Computed values

rutile SnO2 (P42/mnm), Al on Sn's site, net spin 1 μB at charge 0 and 0 μB at charge -1 by HISS (remark: such values missed their lab check) => vertical PL energy, conduction band electron captured by the defect at q = 0 1.16 eV, vertical excitation energy from the defect level to the CBM, initial charge state -1 4.00 eV, vertical photoionization energy for hole emission from charge state 0 2.89 eV